DFT results

Calculations on bismuth phosphide (BiP) (space group P63mc, #186) with DFT-PBEsol yield a volume of 30.4 Å^3/atom.
Calculations on Cd2MgS5Sn2 (space group Imm2, #44) (under biaxial strain of +0.8% in the (010) plane) with PET-OMat-S (machine-learned potential) yield a volume of 22.2 Å^3/atom.
Calculations on BrCs2I5Zr (space group I4mm, #107) with r2SCAN+D3(BJ)-ATM yield a volume of 43.1 Å^3/atom.
With DFT-r2SCAN, we obtain for ZrGe2O6 (space group C222) a volume of 19.6 Å^3/atom.
Calculations on Al2Ga4P3As3 (space group P1) (-1% uniaxial strain along [010]) with r2SCAN+D3(BJ)-ATM yield a volume of 21.2 Å^3/atom.
With GFN1-xTB (tight binding), we obtain for Ge3Si2Sn (space group P3m1, #156) (2 GPa) a volume of 23.9 Å^3/atom.
Calculations on F4MnNi (space group Cmmm, #65) (-2.4% strain applied along the [100] axis) with PBE+U yield a volume of 12.2 Å^3/atom.
Calculations on CuSi2Zr (space group P4/nmm, #129) with DFT-PBEsol yield a volume of 15.1 Å^3/atom.
Calculations on ordered In1.5Ga0.5O3 (space group R3, #146) with DFT-PBE yield a volume of 12.4 Å^3/atom.
Calculations on ordered Sc0.8In0.2N (space group C2/m, #12) with DFT-PBEsol yield a volume of 11.5 Å^3/atom.
With DFT-PBEsol, we obtain for ordered GaSb0.75P0.25 (space group P-43m, #215) a volume of 26.3 Å^3/atom.
Calculations on AsFSr2 (space group P4/mmm, #123) (under biaxial strain of -2% in the (001) plane) with DFT-PBEsol yield a volume of 24.6 Å^3/atom.
With DFT-PBE, we obtain for Al2BGaSb4 (space group Cm, #8) a volume of 26.9 Å^3/atom.
Calculations on Ba2ZrSnO6 (space group P4/mmm) (-1.5% biaxial strain in the (100) plane) with DFT-PBEsol yield a volume of 14.1 Å^3/atom.
With DFT-r2SCAN, we obtain for ordered NiGe0.25Si0.75 (space group R3, #146) a volume of 11.5 Å^3/atom.
With MACE-MPA-0 (machine-learned potential), we obtain for CoNi2Si6 (space group Immm) (-2.4% biaxial strain in the (001) plane) a volume of 12.9 Å^3/atom.